{"formula": "rock-salt titanium nitride", "xc": "r²SCAN+rVV10", "density of states within about 0.4 eV of the Fermi level [states/eV per atom]": 0.396}
{"formula": "stannite Cu2HgSiTe4", "case": "bismuth-on-tellurium substitution, 1/16 substitution", "xc": "r2SCAN meta-GGA", "lattice constant a [Å]": 6.148, "lattice constant c [Å]": 11.92, "mean distance from the doped site to its 4 nearest neighbours [Å]": 2.687, "change in volume per atom [%]": 0.488}
{"formula": "SrSn4(110) slab", "sg": "Cmcm", "case": "13.7 Å thick", "xc": "r2SCAN meta-GGA", "surface energy [J/m²]": 0.47}
{"formula": "wurtzite cadmium selenide", "case": "tungsten-on-cadmium substitution, 1/18 substitution", "xc": "r2SCAN meta-GGA", "theoretical gap between filled and empty levels [eV]": 0.000}
{"formula": "β-aluminum titanate", "xc": "RS-DDH", "theoretical widest gap near the Fermi level [eV]": 5.708, "theoretical gap between filled and empty levels [eV]": 5.708}
{"formula": "SrO2", "sg": "Immm", "case": "(100) surface, 10.5 Å film", "xc": "HISS", "theoretical smallest direct gap [eV]": 4.078}
{"formula": "Sc2NbSi2(100) slab", "sg": "P4/mbm", "case": "13.7 Å thick", "xc": "r²SCAN+SOC", "work function [eV]": 3.57}
{"formula": "SrRuP", "sg": "P4/nmm", "case": "neutral vacancy on the phosphorus sublattice, 24-atom cell, chemical potentials of the pure elements", "xc": "r2SCAN meta-GGA", "formation energy [eV]": 5.00}
{"formula": "Sc4SiSe3(100) slab", "sg": "I4/mmm", "case": "13.5 Å thick", "xc": "SevenNet-0 (machine-learned potential)", "surface energy [J/m²]": 0.56}
{"formula": "MgTiIrRh", "sg": "F-43m", "case": "neutral titanium-on-iridium antisite defect, 32-site supercell", "xc": "r2SCAN meta-GGA", "density of states within about 0.4 eV of the Fermi level [states/eV per atom]": 0.421}
{"formula": "ordered Ta0.25Nb0.75B", "sg": "Pm-3m", "xc": "r2SCAN meta-GGA", "volume [Å³ per atom]": 12.2}
{"formula": "AgCu6(010) slab", "sg": "Immm", "case": "5.2 Å thick", "xc": "DFT (PBEsol)", "density of states within about 0.2 eV of the Fermi level [states/eV per atom]": 0.354}
{"formula": "MgPd3O6", "sg": "Cmmm", "case": "Ir substituting for Pd (6-fold site), 1 in 12", "xc": "r²SCAN+D3(BJ)-ATM", "net spin moment of the cell [μB]": 1, "largest spin moment on one atom [μB]": 0.508}
{"formula": "molybdenum trioxide", "sg": "P1", "case": "neutral vacancy on the molybdenum sublattice (site 2 of 4), 32-site supercell", "xc": "DD-r²SCANH", "theoretical gap between filled and empty levels [eV]": 1.762}
{"formula": "Y2CuTe", "sg": "P21/m", "case": "Li substituting for Cu, 1 in 8", "xc": "HSE06 hybrid DFT", "density of states within about 0.4 eV of the Fermi level [states/eV per atom]": 0.497}
{"formula": "MoSi2-type Ti2Pd(101) slab", "case": "8.8 Å thick", "xc": "DFT (PBEsol)", "theoretical band gap [eV]": 0.00}